Computed values

1. Σ7 (321)[-111] symmetric tilt grain boundary in fcc Au: LAK + Landauer transport (remark: the same calculation in r2SCAN missed its lab check) resistance–area product (RA) 0.234 fΩ m², mean electron reflectivity 17.1 %, Landauer G/A 0.7308 ×10¹⁵ S/m²